When AlZr6Sn (P-6m2) (on the lattice of MgZr6Sn) is calculated with PBEsol, the density of electronic states g(E) within roughly 0.2 eV on either side of the Fermi level is 0.682 states/eV per atom.

When ordered Hf0.5Ti0.5WSi2 (Pm) is calculated with MACE-MPA-0 (machine-learned potential) (remark: doubtful: it relaxed to a cell whose proportions differ from the given one's by over 8%), the Hill shear modulus is 68.00 GPa, the polycrystalline Young's modulus (Hill) is 179.3 GPa, the Voigt-Reuss-Hill Poisson ratio ν_VRH is 0.318, the longitudinal acoustic velocity (polycrystalline average) is 5.112 km/s, the transverse sound velocity vt of the polycrystalline aggregate is 2.639 km/s and the θD^el is 356.5 K.